DFT results

| Compound | Symmetry | Case | Functional | Remark | on-site IFC of Te (isotropic) [eV/Å²] |
|---|---|---|---|---|---|
| InAs | - | Te substituting for As, in the q = +1 charge state | r2SCAN meta-GGA | the host's gap nearly or wholly closes in this functional | 6.6 |
| zinc-blende GaSb | F-43m | Te on Sb's site, charge +1 | HSE06 hybrid DFT | - | 6.8 |